First-principles data

When the band of the bend of OH bonded to Si (mixed with the Si-O stretch of OH bonded to Si; motion of the slab's own bonds; the higher in wavenumber of 2 such; one mode per cell) at the reacting site before the step Ga-O-H* + HfCl4 → Ga-O-HfCl3* + HCl (earlier: GaMe3 binds at O-H and loses Me as CH4, then H2O replaces the grafted group's Me with OH, releasing CH4 (twice)) on α-cristobalite SiO2(101) with 4.9 single silanols per nm² (1.6 nm² cell) is calculated with r2SCAN+rVV10, the portion of the band attributable to the stated motion is 47 %.